First-principles data

At the DFT-PBEsol level, the (11-20) trigonal Ti3AlN4 surface in P3m1, trigonal (4.8 Å film) shows a surface formation energy of 1.7 J/m2.
At the DFT-PBE level, the (010) orthorhombic SnSiO4 surface in Cmmm, orthorhombic (12.9 Å film) (remark: doubtful: it includes the strain energy of another functional's geometry) shows a surface formation energy of 1.0 J/m2.